First-principles data

With PBE0-D3(BJ), we obtain for gaseous CHICO a C-O distance of 1.16 Å, a C-C distance of 1.31 Å, a C-H distance of 1.08 Å and a C-I distance of 2.07 Å.
Calculations on gaseous cyclo[C(O)CH2CHCHCHCHCHCH] with PBE0-D3(BJ) yield a C-O distance of 1.21 Å, a shortest C-C distance of 1.340 Å, a longest C-C distance of 1.51 Å, a shortest C-H distance of 1.080 Å and a longest C-H distance of 1.09 Å.
Calculations on gaseous COS⁺ (doublet, cation of: carbonyl sulfide) with ωB97X-D3(BJ) yield a C-O distance of 1.125 Å, a C-S distance of 1.635 Å and a O-C-S angle of 180 degrees.